Simulation summary

| Crystal | Symmetry | Theory | Remark | Result |
|---|---|---|---|---|
| tetragonal Ta5W3 (112) surface | P4/mmm, #123 | r2SCAN+rVV10 | - | surface energy 3.49 J/m^2 |
| 3R-ZrCl2 | - | r2SCAN+rVV10 | - | volumetric mass density 4.19 g/cc; energy relative to competing phases -102 meV per atom; atomization energy per atom 4.88 eV/atom |
| triclinic Mg8AlSb7F40 | P1, #1 | r2SCAN | - | cell volume per atom 13.4 Å³/atom |
| hexagonal Sm2RhGe3 | P63/mmc, #194 | r2SCAN | - | volumetric mass density 8.20 g/cc; energy relative to competing phases -12 meV per atom; electronic DOS g(E_F) 0.27 per eV per atom |
| YHf3Ir2 | Pmc21 | r2SCAN | - | net magnetic moment μ 0.00 μB/atom |
| InGaO2 | R32 | HSE06 | - | calculated band-gap energy 1.23 eV |
| triclinic Pt4Te3I4 | P-1, #2 | r2SCAN+rVV10 | - | enthalpy of formation -0.25 eV/atom |
| trigonal TiTeS | P-3m1, #164 | r2SCAN+rVV10 | - | specific surface energy of the easiest face in its most favourable termination 0.31 J/m^2; work function ϕ of the energetically favoured termination of the easiest-to-form crystal face 4.80 eV |
| rhombohedral Nb4Ru (0001) surface | R-3m, #166 | r2SCAN | - | surface energy 2.54 J/m^2 |
| tetragonal Zr2Ag3 (105) surface | P4/nmm, #129 | r2SCAN+rVV10 | - | electron work function 4.08 eV |
| monoclinic Ag4Cu8WP3S16 | Cm, #8 | r2SCAN | - | volumetric mass density 4.78 g/cc; energy relative to competing phases 42 meV per atom; atomization energy per atom 3.70 eV/atom |
| monoclinic Ca7MnV8O16 (13-1) surface | C2, #5 | r2SCAN | may be polar | surface energy 1.23 J/m^2 |